[revPBE+D3(BJ)] cadmium(II) fluoride, nanosheet: ionization potential = 8.66 eV
[GGA-PBE] 2H-silicon carbide, (11-20) slab, d_slab = 9.2 Å, hydrogen termination: ionization potential = 5.09 eV
[r²SCAN] In5P4As in R3m, (11-20) surface, 4.2 Å film: ionization potential = 5.55 eV
[LDA] ordered WSe1.5S0.5 in Cm, nanosheet, 2-layer stack (remark: doubtful): ionization potential = 5.31 eV
[HSE06@PBE] HgCd2S2Se in P3m1, (11-20) slab, 6.4 Å slab: ionization potential = 6.34 eV
[GGA-PBE] ordered GaP0.5Sb0.5 in P3m1, (11-20) slab, 4.1 Å slab: ionization potential = 5.16 eV
[LAK] ZnSn2O5 (zinc tin oxide) in Cmcm, (0 0 1) slab, 10.4 Å slab: ionization potential = 6.90 eV
[GGA-PBEsol] germanium-I, (0 0 1) slab, d_slab = 4.3 Å, hydrogen termination: ionization potential = 5.42 eV
[rev-vdW-DF2] ordered PbS0.5Se0.5 in R-3m, (11-20) slab, 8.6 Å slab: ionization potential = 4.65 eV
[HSE06@PBE] ordered In0.5Al0.5Sb in R3m, (11-20) slab, 9.0 Å slab: ionization potential = 4.99 eV
[r²SCAN] GaBi, (110) film, about 11 Å thick, with Sb for the outermost Bi: ionization potential = 4.48 eV
[GGA-PBEsol] aluminum nitride in F-43m, (1 1 0) slab, 6.2 Å slab: ionization potential = 5.80 eV [experiment: AlN (P63mc): ionisation energy = 9.5 eV (air-exposed epitaxial film, unchanged after sputter and anneal, synchrotron ARUPS)]
[GGA-PBE] ScGaMgO4 in R3m, (11-20) surface, 8.3 Å film: ionization potential = 5.76 eV
[HSE] Sc2GaN3 (scandium gallium nitride) in Cmc2_1, (1 0 0) slab, 10.7 Å slab: ionization potential = 3.45 eV
[LDA] 6H-zinc sulphide in P6_3mc, (10-10) slab, 7.7 Å slab: ionization potential = 5.04 eV [experiment: ZnS (phase not stated): ionisation energy = 7.5 eV (photothreshold)]
[PBE+D3(BJ)] MgZnO2 in P3m1, (11-20) surface, 6.6 Å film: ionization potential = 5.80 eV
[GGA-PBE] Si2CGe in R3m, (11-20) slab, 3.4 Å slab: ionization potential = 4.80 eV
[GGA-PBEsol] LiGe2N3 in Cmc2_1, (1 1 0) slab, 14.3 Å slab: ionization potential = 5.76 eV
[HSE06@PBE] ZrPCl in P3m1, nanosheet, 1 ML (remark: doubtful): ionization potential = 6.21 eV
[HSEsol] zinc silicon nitride in P3m1, (11-20) slab, 9.1 Å slab: ionization potential = 5.90 eV
[GGA-PBE] tetragonal platinum monosulfide, (1 0 1) slab, 9.2 Å slab: ionization potential = 5.45 eV
[GGA-PBEsol] HfZrO4 in P21/c, (001) surface, 5.4 Å film: ionization potential = 6.75 eV
[GGA-PBE] Cd2PI in R3m, (11-20) slab, 6.5 Å slab: ionization potential = 5.39 eV
[GGA-PBEsol] Na2CuF4 (sodium copper fluoride) in P2_1/c, (0 1 0) slab, 9.2 Å slab: ionization potential = 5.43 eV